{"compound": "bare cubic TaN(100), distorted", "system": "MoO2Cl2 adsorbed, simulation cell cross-section 1.54 nm²", "method": "transition-state theory on r2SCAN+rVV10", "remark": "not checked against measurements; the ideal slab's distortion is peculiar to this cell", "Arrhenius activation energy for molecular desorption (250 °C) [eV]": 6.65, "log10 of the attempt frequency for molecular desorption in s⁻¹ at 250 °C": 19.6, "log10 k_des (k_des in s⁻¹) for desorption of the intact molecule at 150 °C": -59.7, "log10 k_des (k_des in s⁻¹) for desorption of the intact molecule at 250 °C": -44.5, "log10 k_des (k_des in s⁻¹) for desorption of the intact molecule at 350 °C": -34.2, "log10 k_des (k_des in s⁻¹) for desorption of the intact molecule at 450 °C": -26.8}
{"compound": "Ce-alloyed polar Pca2₁ HfO₂ with Ce on 6.25% of cation sites", "system": "biaxially strained (0%) (111) film, single Hf₃₀Ce₂O₆₄ SQS, coherent polarization reversal through the tetragonal structure", "method": "HSE06 on r2SCAN+rVV10 geometries", "computed band gap (at the transition state) [eV]": 4.2}
{"compound": "the reaction HCOOH* + Cl* → HCOO* + HCl* on Mo(110)", "method": "RPBE//rev-vdW-DF2", "remark": "not checked against measurements", "ΔE_rxn (species adsorbed separately) [eV]": 1.20}
{"compound": "NbRhP", "space_group": "Pnma", "system": "r2SCAN structure, axes b < a < c", "method": "HSE06 + Boltzmann transport with a constant mean free path", "remark": "the same calculation in r2SCAN missed its lab check; a component's sign depends on the scattering that is assumed", "ordinary RH at 295 K (H ∥ a, low-field limit, negative if electron-like) [×10⁻¹⁰ m³/C]": 0.659, "normal Hall coefficient at 295 K (low field along b, negative for n-type conduction) [×10⁻¹⁰ m³/C]": -5.05, "normal Hall coefficient at 295 K in a weak magnetic field parallel to c (negative for n-type conduction) [×10⁻¹⁰ m³/C]": -3.36, "ordinary RH at 295 K (low-field limit, directional average, negative if electron-like) [×10⁻¹⁰ m³/C]": -2.58}